{"compound": "SiCl3I adsorbed on Ru/Si-terminated CsCl-type RuSi(110)", "method": "r2SCAN+rVV10//rev-vdW-DF2", "remark": "the same calculation in rev-vdW-DF2 missed its lab check", "chemisorption or physisorption energy (negative if bound) [eV]": -0.84, "ΔE_form (ref. HCl(g), SiH₄(g), HI(g), H₂(g)) [eV]": -3.98}
{"compound": "C₂H₆ adsorbed on θ-TaN(0001) whose next N layer is fully replaced by NH", "system": "coverage 1.12 per nm², intact", "method": "r2SCAN+rVV10", "remark": "not checked against measurements; an idealized termination", "E_slab+ads − E_slab − E_ads,free [eV]": -0.24}
{"compound": "H₂O on clean β-Si₃N₄(101̄0)", "system": "coverage 0.76 per nm², intact", "method": "r2SCAN+rVV10", "remark": "not checked against measurements", "E_slab+ads − E_slab − E_ads,free [eV]": -1.50}
{"compound": "O2 adsorbed on Ru(0001) precovered with 1.3 chd per nm²", "system": "1.59 nm² cell, chd: 1,3-cyclohexadiene", "method": "r2SCAN+rVV10//rev-vdW-DF2", "remark": "the same calculation in rev-vdW-DF2 missed its lab check on clean surfaces; an adsorbed state may be short-lived; the search may have missed a lower arrangement of the layer", "chemisorption or physisorption energy (negative if bound) [eV]": -2.32}